## α-cristobalite SiO2(101) with 4.9 single silanols per nm², reaction Ru(tmm)(CO)3 → Ru(tmm)(CO)2* + CO (Ru(tmm)(CO)3 = tricarbonyl(trimethylenemethane)ruthenium), 1.63 nm² cell
rev-vdW-DF2//r2SCAN+rVV10 results
remark: not checked against measurements
reaction energy (from the separated reactants to the adsorbed products): 0.97 eV
reaction energy (from the separated reactants to the separated products): 1.00 eV
desorption energy of the gaseous product: 0.03 eV

## TiN(111), with a full layer of O in the places of the next N, and H on one O in three, carrying the product of O-H* + Ru(dmbd)(CO)3 → O-Ru(CO)3(dmbd·H)*, reaction Ru(CO)3(dmbd·H)* + H2 → RuH(CO)3* + dmbd·H2, cell footprint 0.93 nm²
rev-vdW-DF2//r2SCAN+rVV10 results
remark: not checked against measurements; other bonds change too; the reference surface relaxed to a lower form
reaction energy (from the separated reactants to the adsorbed products): -0.08 eV
desorption energy of the gaseous product: 0.39 eV

## hydroxylated m-ZrO₂(1̄11) with 4.5 bridging OH/nm², reaction Zr(NMe2)4 → Zr(NMe2)3* + NMe2* (Zr(NMe2)4 = tetrakis(dimethylamido)zirconium) at a full inhibitor layer of aniline (bound by aniline + OH* → C6H6N* + H2O; 2.3 per nm²), less one molecule per cell,, cell footprint 1.33 nm²
rev-vdW-DF2//r2SCAN+rVV10 results
remark: not checked against measurements; other bonds change too
reaction energy (from the separated reactants to the adsorbed products): -2.17 eV

## bare (101̄0) face of ruthenium, reaction Ru(EtCp)2 → C14H17Ru* + H* (by C-H scission; Ru(EtCp)2 = bis(ethylcyclopentadienyl)ruthenium), cell footprint 0.92 nm²
rev-vdW-DF2//r2SCAN+rVV10 results
remark: not checked against measurements; its electronic state is in doubt; r2SCAN+rVV10's magnetism here may be an artefact
reaction energy (from the separated reactants to the adsorbed products): -3.90 eV

## amorphous MoO3 with 4.1 OH per nm² (a model of molybdenum's native oxide), reaction [C2H5O]* + Ru(tmm)(CO)3 → [C2H5O]Ru(tmm)(CO)2* + CO (Ru(tmm)(CO)3 = tricarbonyl(trimethylenemethane)ruthenium) at a full inhibitor layer of ethanol (bound by EtOH + OH* → C2H5O* + H2O; 3.4 per nm²), less one molecule per cell,, 1.46 nm² cell
optB88-vdW//r2SCAN+rVV10 results
remark: not checked against measurements; one patch of a glass that a learned potential made
reaction energy (from the separated reactants to the adsorbed products): 0.65 eV
reaction energy (from the separated reactants to the separated products): 0.93 eV

## amorphous HfO2 with 6.7 OH per nm², reaction O-[C3H9Si]* + Y(MeCp)3 → O-Y(MeCp)2* + [C3H9Si]MeCp (Y(MeCp)3 = tris(methylcyclopentadienyl)yttrium) at a full inhibitor layer of (dimethylamino)trimethylsilane (bound by SiMe3(NMe2) + H* → SiC3H9* + C2H7N; 2.5 per nm²), less one molecule per cell,, 1.19 nm² cell
optB88-vdW//r2SCAN+rVV10 results
remark: not checked against measurements; one patch of a glass that a learned potential made
reaction energy (from the separated reactants to the adsorbed products): -0.08 eV
reaction energy (from the separated reactants to the separated products): 0.81 eV

## bare (110) face of tungsten, reaction AlMe3 → AlMe2* + Me* (AlMe3 = trimethylaluminium) at a full inhibitor layer of butanethiol (bound by BuSH → C4H9S* + ½ H2; 6.1 per nm²), cell footprint 1.48 nm²
rev-vdW-DF2//r2SCAN+rVV10 results
remark: not checked against measurements; the inhibitors move aside, over an unknown barrier
reaction energy (from the separated reactants to the adsorbed products): 2.09 eV

## bare Mo(110), reaction MoCl5 → MoCl4* + Cl* at a full inhibitor layer of butyltrihydroxysilane (bound by Si(nBu)(OH)3 → SiC4H11O3* + ½ H2; 5.2 per nm²), less one molecule per cell,, 1.54 nm² cell
optB88-vdW//r2SCAN+rVV10 results
remark: not checked against measurements; the reference layer relaxed to a lower form
reaction energy (from the separated reactants to the adsorbed products): -1.21 eV

## bare (111) face of copper, reaction [C2H3O2]* + HfCp2Me2 → Me* + [C2H3O2]Hf(C5H5)2Me* (HfCp2Me2 = bis(cyclopentadienyl)dimethylhafnium) at a full inhibitor layer of acetic acid (bound by AcOH → C2H3O2* + ½ H2; 6.7 per nm²), less one molecule per cell,, cell footprint 1.48 nm²
r2SCAN+rVV10 results
remark: not checked against measurements
reaction energy (from the separated reactants to the adsorbed products): -1.45 eV

## distorted bare cubic TaN(100) surface, reaction C2H3O2* + H2 → AcOH + H* at a full inhibitor layer of acetic acid (bound by AcOH → C2H3O2* + ½ H2; 5.2 per nm²), cell footprint 1.54 nm²
r2SCAN+rVV10 results
remark: this method missed its lab check on layers' densities and losses; the ideal slab's distortion is peculiar to this cell
reaction energy (from the separated reactants to the adsorbed products): 0.94 eV

## bare (0001) face of cobalt, reaction C6H17N2Si* → CH2* + C5H15N2Si* at a full inhibitor layer of bis(dimethylamino)dimethylsilane (bound by SiMe2(NMe2)2 → SiC6H17N2* + ½ H2; 0.7 per nm²), cell footprint 1.47 nm²
optB88-vdW//r2SCAN+rVV10 results
remark: r2SCAN+rVV10 missed its lab check on layers' densities and losses; the products may lie far above their lowest places
reaction energy (to the adsorbed products): -0.02 eV

## amorphous Al₂O₃ surface with an OH density of 7.2 nm⁻², reaction Ru(acac)2(CO)2 → Ru(acac)2(CO)* + CO (Ru(acac)2(CO)2 = bis(acetylacetonato)dicarbonylruthenium), cell footprint 2.22 nm²
rev-vdW-DF2//r2SCAN+rVV10 results
remark: not checked against measurements; one patch of a glass that a learned potential made; the slab has a lower form
reaction energy (from the separated reactants to the separated products): 0.28 eV

## NH₂/H-terminated Si(100)-(2×1) (one of each per dimer, all NH₂ on the same side of the dimer row), reaction N-H* + HfCp(NMe2)3 → N-Hf(NMe2)3* + CpH (HfCp(NMe2)3 = (cyclopentadienyl)tris(dimethylamido)hafnium), cell footprint 1.18 nm²
HSE06-D3(BJ)//r2SCAN+rVV10 results
remark: not checked against measurements
reaction energy (from the separated reactants to the adsorbed products): -0.38 eV
reaction energy (from the separated reactants to the separated products): 0.10 eV
reaction energy (from the separated reactants to the separated products, with the surface annealed): -0.02 eV
desorption energy of the gaseous product: 0.48 eV

## GaN(0001), with OH on three in four of the top Ga atoms and H2O on the rest, reaction O-H* + MoCl5 → O-MoCl4* + HCl, 1.05 nm² cell
ωB97M-V//r2SCAN+rVV10 results
remark: not checked against measurements; other bonds change too; the polar slab has an unscreened field; the slab has a lower form
reaction energy (from the separated reactants to the adsorbed products): -1.27 eV
reaction energy (from the separated reactants to the separated products): -1.09 eV
desorption energy of the gaseous product: 0.19 eV

## hydrogen-terminated 4H-SiC(0001) surface with one H bonded to each topmost Si, reaction Si-H* + Hf(NEtMe)4 → Si-NEtMe* + HfH(NEtMe)3 (Hf(NEtMe)4 = tetrakis(ethylmethylamido)hafnium), cell footprint 1.56 nm²
optB88-vdW//r2SCAN+rVV10 results
remark: not checked against measurements; on the hexagonally stacked one of this polytype's two terraces
reaction energy (from the separated reactants to the separated products): 0.85 eV

## Si₀.₅Ge₀.₅(100) terminated with OH on the Si atom and H on the Ge atom of every dimer, on alternate sides of the row, reaction Mo(CO)6 → Mo(CO)5* + CO, cell footprint 1.22 nm²
r2SCAN+rVV10 results
remark: not checked against measurements; one random arrangement of the alloy
reaction energy (from the separated reactants to the adsorbed products): 0.17 eV
reaction energy (from the separated reactants to the separated products): 0.42 eV
desorption energy of the gaseous product: 0.26 eV